Calculated properties

PET-OMAD-S (machine-learned potential) gives Y3PSb2 (I4/mmm) (remark: without LO-TO splitting) a highest zone-center phonon of 289 cm⁻¹.
PET-OMat-S (machine-learned potential) predicts that CoFe2Nb3Ti6 (Cmmm) has a formation energy of -0.17 eV per atom.